Computed values

| Compound | Space group | Functional | Remark | Result |
|---|---|---|---|---|
| YCoSi2 | Cmcm, no. 63 | r2SCAN | not checked against measurements | Sharvin conductance per unit area through the (001) plane 0.752 ×10¹⁵ S/m²; Sharvin conductance per unit area through the (100) plane 0.622 ×10¹⁵ S/m²; Sharvin conductance per unit area through the (010) plane 0.319 ×10¹⁵ S/m²; Sharvin conductance per unit area through the (110) plane 0.611 ×10¹⁵ S/m²; Sharvin conductance per unit area through the (101) plane 0.697 ×10¹⁵ S/m²; Sharvin conductance per unit area through the (011) plane 0.737 ×10¹⁵ S/m² |
| CaNiIn4 | Cmcm, no. 63 | r2SCAN+SOC | not checked against measurements | Sharvin conductance per unit area through the (001) plane 0.436 ×10¹⁵ S/m²; Sharvin conductance per unit area through the (100) plane 0.543 ×10¹⁵ S/m²; Sharvin conductance per unit area through the (010) plane 0.373 ×10¹⁵ S/m²; Sharvin conductance per unit area through the (110) plane 0.536 ×10¹⁵ S/m²; Sharvin conductance per unit area through the (101) plane 0.516 ×10¹⁵ S/m²; Sharvin conductance per unit area through the (011) plane 0.442 ×10¹⁵ S/m² |
| TiRuP | P-62m | RPBE | not checked against measurements; the lattice has imaginary phonons at 295 K in one or more functionals | Sharvin conductance per unit area through the (0001) plane 0.778 ×10¹⁵ S/m²; Sharvin conductance per unit area through the (10-10) plane 0.315 ×10¹⁵ S/m²; Sharvin conductance per unit area through the (11-20) plane 0.316 ×10¹⁵ S/m²; Sharvin conductance per unit area through the (10-11) plane 0.678 ×10¹⁵ S/m²; ballistic conductance per area, mean over all planes 0.511 ×10¹⁵ S/m² |
| Pd2In | Pnma, no. 62 | r2SCAN+SOC | not checked against measurements | Sharvin conductance per unit area through the (001) plane 0.663 ×10¹⁵ S/m²; Sharvin conductance per unit area through the (100) plane 0.426 ×10¹⁵ S/m²; Sharvin conductance per unit area through the (010) plane 0.597 ×10¹⁵ S/m²; Sharvin conductance per unit area through the (110) plane 0.542 ×10¹⁵ S/m²; Sharvin conductance per unit area through the (101) plane 0.492 ×10¹⁵ S/m²; Sharvin conductance per unit area through the (011) plane 0.651 ×10¹⁵ S/m² |
| CaAu2 | Imma, no. 74 | PBEsol | not checked against measurements | Sharvin conductance per unit area through the (111) plane 0.523 ×10¹⁵ S/m²; ballistic conductance per area, mean over all planes 0.489 ×10¹⁵ S/m² |
| ZrPtGa | P-62m, no. 189 | PBEsol | not checked against measurements; the lattice has imaginary phonons at 295 K in one or more functionals | Sharvin conductance per unit area through the (0001) plane 0.532 ×10¹⁵ S/m²; Sharvin conductance per unit area through the (10-10) plane 0.0727 ×10¹⁵ S/m²; Sharvin conductance per unit area through the (11-20) plane 0.0720 ×10¹⁵ S/m²; Sharvin conductance per unit area through the (10-11) plane 0.460 ×10¹⁵ S/m²; ballistic conductance per area, mean over all planes 0.273 ×10¹⁵ S/m² |